{"formula": "H-terminated Ge(111) (one H per top Ge) with 14.4 O per nm² adsorbed", "case": "removal of one surface atom as GeH(g), 1.25 nm² cell", "xc": "r2SCAN+rVV10", "remark": "not checked against measurements; a rebuilt layer, which a real surface needn't reach; an upper bound", "removal energy (at the easiest site found, with any ligands taken from the surface) [eV]": 4.63}